First-principles data

[r2SCAN] Sc₅ZrIr₄ [P4/mmm]: energy width ΔE of the hyperbolic window = 0.00 eV, mean imaginary part of the interband dielectric function from 800 to 2500 nm = 57
[r2SCAN] Sc6Ni2Pt [Immm]: energy width ΔE of the hyperbolic window = 0.00 eV, mean imaginary part of the interband dielectric function from 800 to 2500 nm = 33
[r2SCAN] PdSc₆S₄ [Cmcm]: energy width ΔE of the hyperbolic window = 0.00 eV, mean imaginary part of the interband dielectric function from 800 to 2500 nm = 34
[r2SCAN] Ag3Al4 [I4mm]: energy width ΔE of the hyperbolic window = 0.00 eV, mean imaginary part of the interband dielectric function from 800 to 2500 nm = 57
[r2SCAN] C14 TmOs₂: energy width ΔE of the hyperbolic window = 0.00 eV, mean imaginary part of the interband dielectric function from 800 to 2500 nm = 48
[r2SCAN] Pt₃Zn₃Ga [R-3m]: energy width ΔE of the hyperbolic window = 0.00 eV, mean imaginary part of the interband dielectric function from 800 to 2500 nm = 56
[r2SCAN+rVV10] Y₂BiS [R-3m]: energy width ΔE of the hyperbolic window = 0.00 eV, mean imaginary part of the interband dielectric function from 800 to 2500 nm = 11
[r2SCAN] AgNb3S6 [P63/mcm]: energy width ΔE of the hyperbolic window = 0.57 eV, mean imaginary part of the interband dielectric function from 800 to 2500 nm = 2.7
[r2SCAN] TaNb₂Zn [P4mm]: energy width ΔE of the hyperbolic window = 0.00 eV, mean imaginary part of the interband dielectric function from 800 to 2500 nm = 43
[r2SCAN] Sr₂Pd₆As₅ [I4/mmm]: energy width ΔE of the hyperbolic window = 0.00 eV, mean imaginary part of the interband dielectric function from 800 to 2500 nm = 23
[r2SCAN] Sc₄ZnGa [P2₁/m]: energy width ΔE of the hyperbolic window = 0.00 eV, mean imaginary part of the interband dielectric function from 800 to 2500 nm = 33
[r2SCAN] CaLa₃In₄ [P4/mmm]: energy width ΔE of the hyperbolic window = 0.00 eV, mean imaginary part of the interband dielectric function from 800 to 2500 nm = 34
[r2SCAN] PtSc₆Se₃S₂ [C2/m]: energy width ΔE of the hyperbolic window = 0.00 eV, mean imaginary part of the interband dielectric function from 800 to 2500 nm = 27
[r2SCAN] HfNb₁₁ [Cmmm]: energy width ΔE of the hyperbolic window = 0.00 eV, mean imaginary part of the interband dielectric function from 800 to 2500 nm = 33
[r2SCAN] Y₅Al₂As [I4/mcm]: energy width ΔE of the hyperbolic window = 0.00 eV, mean imaginary part of the interband dielectric function from 800 to 2500 nm = 29
[r2SCAN] Sc₄MgCu₂Au [R-3m]: energy width ΔE of the hyperbolic window = 0.00 eV, mean imaginary part of the interband dielectric function from 800 to 2500 nm = 29